WC gives CdSn<sub>5</sub>Te<sub>5</sub>S in Cm, monoclinic (remark: doubtful: it includes the strain energy of another functional's geometry) a mixing enthalpy with respect to C2/m CdSn<sub>5</sub>Te<sub>6</sub> and C2/m CdSn<sub>5</sub>S<sub>6</sub> of 28.77 meV/atom.